Compound & Space group & System & Functional & Remark & Result \\
\hline
Pd7Al3 & C2/m & (110) surface, 7.7 Å film & r2SCAN meta-GGA & - & mean distance to the nearest neighbour 2.492 Å; distance between the film's outermost nuclei 6.723 Å; shortest distance between two atoms 2.423 Å \\
Mg5GaSn & P4/mmm & - & r2SCAN meta-GGA & - & density of states within about 0.4 eV of the Fermi level 0.269 states/eV per atom \\
Zr3Ir2AuAl3 & P-62m & - & BEEF-vdW & doubtful: it includes the strain energy of another functional's geometry & formation energy -0.79 eV/atom \\
B1 YSb & - & (001) surface, film 9.2 angstroms in thickness & r2SCAN meta-GGA & - & density of states within about 0.2 eV of the Fermi level 0.088 states/eV per atom \\
LaBi2Sb2 & Cmcm & (010) surface, 13.7 Å film & HSE06 hybrid DFT & - & density of states within about 0.2 eV of the Fermi level 0.615 states/eV per atom \\
NiPd$_{2}$Sn$_{4}$ & P1 & - & r²SCAN+rVV10 & - & volume 19.4 Å³/atom \\
Ge$_{5}$Si$_{7}$ & P2 & neutral interstitial Ge, 48-atom host supercell, Ge-rich regime & GAM & doubtful: it includes the strain energy of another functional's geometry & formation energy 3.69 eV \\
Ba$_{3}$V$_{4}$O$_{13}$ & C2/c & - & r²SCAN+D3(BJ) & doubtful: it includes the strain energy of another functional's geometry & formation energy -2.95 eV/atom \\
Zr$_{3}$Ru$_{2}$NiGa$_{3}$ & P$\bar{6}$2m & (10$\bar{1}$0) surface, film 12.3 angstroms in thickness & optPBE-vdW & - & work function 4.16 eV \\
Ti$_{3}$SiGe$_{2}$ & P6$_{3}$/mmc & Mn-for-Ti substitution (next to 6 Ge), on 1 of 18 sublattice sites & DFT (PBEsol) & - & density of states within about 0.4 eV of the Fermi level 0.455 states/eV per atom; spin polarisation near the Fermi level 6.03 %; net spin moment of the cell 2.834 μB; largest spin moment on one atom 2.649 μB \\
Hf$_{3}$Ti$_{5}$N$_{8}$ & R$\bar{3}$m & Zr-for-Hf substitution (site 1 of 2), dopant: Zr, 11.1% & r2SCAN meta-GGA & - & density of states within about 0.4 eV of the Fermi level 0.377 states/eV per atom \\
Al8As7Sb & Pmm2 & Hg substituting for Al (site 6 of 6), 1 in 16 & r2SCAN meta-GGA & - & lattice constant a 4.066 Å; lattice constant b 8.075 Å; lattice constant c 11.64 Å; mean distance from the doped site to its 4 nearest neighbours 2.659 Å; change in volume per atom 1.000 % \\